Computed values

Crystal  Space group  Case  Functional  Remark  E$_{surf}$ [J/m²]
Na8Li(CN2)3(N3)3  Pm-3m  (110) surface  r2SCAN meta-GGA  may be polar  0.66
CaPt2Al2  I4/mmm  (102) surface  r2SCAN meta-GGA  -  1.29
Sb2TeS2  Pnma  (301) surface  r2SCAN+D4  -  0.17
LuMgHf2N4  Imma  (001) surface  r2SCAN meta-GGA  -  1.47
NiPtS$_2$  No. 53  (110) face, spin-restricted  r2SCAN meta-GGA  -  0.97
MgNb$_2$Si$_2$  No. 127  (100) face  r2SCAN meta-GGA  -  1.91
CaTe$_2$  No. 58  (111) face  r2SCAN meta-GGA  -  0.38
Y$_4$ZrRuRhN  No. 5  (111) face  r2SCAN meta-GGA  -  1.36
EuDy2Ta2WN6  Cmcm  (312) surface  r2SCAN meta-GGA  -  1.61
C40 VSi$_2$  -  (21$\bar{3}$0) face  DFT (PBEsol)  -  2.52
Li$_2$CaO  No. 129  (111) face  r2SCAN meta-GGA  -  0.59
Ti2WRe5  R-3m  (12-38) surface  r2SCAN meta-GGA  -  3.49
ordered TlSe$_{0.5}$S$_{0.5}$  No. 69  (100) face  r2SCAN+rVV10  -  0.31
V$_3$AlH  No. 136  (110) face  r2SCAN meta-GGA  -  2.48
AlSi$_4$C$_4$N  No. 36  (010) face  r2SCAN meta-GGA  -  2.46
ZnIn$_{22}$SnO$_{32}$  No. 111  (111) face  r2SCAN+rVV10  -  0.69
Sb$_2$O(SO$_4$)$_2$  No. 15  (10$\bar{2}$) face  r2SCAN meta-GGA  -  0.23
AlP  No. 186  (21$\bar{3}$0) face  r2SCAN+rVV10  -  1.19
CuAl3As2Te2  P-4m2  (001) surface  r2SCAN meta-GGA  -  0.37
LaYTi$_2$O$_5$S$_2$  No. 107  (001) face  r2SCAN meta-GGA  -  0.31
InAlO$_3$  No. 160  (01$\bar{1}$2) face  r2SCAN meta-GGA  may be polar  1.71
TlCd$_4$O$_4$  No. 87  (231) face  DFT (PBEsol)  -  0.53
YZnSn  P63/mmc  (0001) surface  r2SCAN meta-GGA  -  1.26
Sr$_2$TiGeO$_6$  No. 225  (311) face  r2SCAN meta-GGA  -  1.21